{"compound": "Hg2MgSe2S", "space_group": "P1", "method": "PET-MAD-S 1.6 (machine-learned potential)", "enthalpy of formation [eV atom⁻¹]": -0.67}
{"compound": "EuCoGe3", "space_group": "I4mm", "system": "(100) surface, 4.2 Å film", "method": "DFT-PBEsol", "remark": "doubtful", "degree of spin polarisation around EF [%]": 28.45}
{"compound": "BaSr2Nb2O8", "space_group": "R3m", "method": "HSEsol", "calculated energy band gap [eV]": 5.78}
{"compound": "Si2CN4", "space_group": "Aea2", "system": "Ir(Si), 25% Ir", "method": "DFT-r2SCAN", "total spin magnetic moment of the cell [μB]": 1, "largest on-site spin moment [μB]": 0.407}
{"compound": "GaCuY2", "space_group": "P4/mmm", "system": "Li(Ga), 1 in 8", "method": "AM05", "remark": "doubtful: it includes the strain energy of another functional's geometry", "substitution energy [eV]": 1.26}
{"compound": "AlPt2Ti", "space_group": "P4/mmm", "method": "PET-OMat-S (machine-learned potential)", "enthalpy of formation [eV atom⁻¹]": -0.96}
{"compound": "MgCd3Zn2S6", "space_group": "P31m", "system": "(10-10) surface, 6.0 Å film", "method": "DFT-r2SCAN", "conduction band minimum below the vacuum level [eV]": 3.59}
{"compound": "CrMo2HfN4", "space_group": "Pm", "method": "DFT-r2SCAN", "near-Fermi-level density of states (DOS, window half-width ≈ 0.4 eV) [states/eV per atom]": 0.296, "degree of spin polarisation around EF [%]": -2.02, "largest on-site spin moment [μB]": 2.377}